DFT results

| crystal | symmetry | case | theory | remark | ΔE_sub [eV] |
|---|---|---|---|---|---|
| CaAl2B2O7 | R32 | In substituting for Al, 1 in 8 | SG4 | - | 4.43 |
| monoclinic TaNb₄Se₂S₂ | C2/m | P dopant on a S site, substitution level 1/6 | r²SCAN | - | 0.08 |
| TiMnTe4 | P-3m1 | P substituting for Te (next to 3 Ti), 1 in 16 | r2SCAN+rVV10 | - | 0.60 |
| Cd2SnO4 | Pbam | Be substituting for Sn, 1 in 4 | r2SCAN+D3(BJ) | doubtful: the cell isn't fully relaxed | 3.63 |